Calculated properties

Compound  Space group  Functional  Remark  Highest zone-center phonon [cm-1]
Hf4AgGa  I422  PET-MAD-S 1.6 (machine-learned potential)  without LO-TO splitting  246